## ZrSi3O8 (space group C2)
HSE06@PBE results
calculated minimum direct band gap: 6.973 eV

## SmB5P (space group P4mm, #99), +3.6% [001] uniaxial strain, lateral dimensions fixed
DFT (PBE) results
nearest-neighbor distance averaged over all atoms: 1.878 Å
shortest P–neighbor distance in the first coordination shell: 1.910 Å
maximum first-shell P–neighbour separation r<sub>max</sub>: 2.066 Å

## MnFeB8 (space group P2/m), +0.75% shear strain between [100] and [010]
DFT (PBE) results
net spin moment: 0.05 μ_B/atom

## ordered Al<sub>0.5</sub>Ga<sub>0.5</sub>As (space group Pm, #6)
GFN1-xTB (tight binding) results
atomic volume: 22.8 Å³ per atom

## CrCl3, sheet
DFT (PBE) results
calculated band gap E<sub>g</sub>: 1.90 eV

## MnRuO<sub>4</sub> (space group Cmmm, #65)
r2SCAN meta-GGA results
net spin moment: 0.69 μ_B/atom

## Hg<sub>2</sub>AsF (space group R3m, #160), at 2 GPa
LDA (VWN) results
calculated band gap E<sub>g</sub>: 0.00 eV

## lead magnesium niobate (Pb<sub>3</sub>MgNb<sub>2</sub>O<sub>9</sub>) (space group P-3m1, #164)
revPBE results
remark: doubtful
orientationally averaged effective hole mass (harmonic average): 0.523 mₑ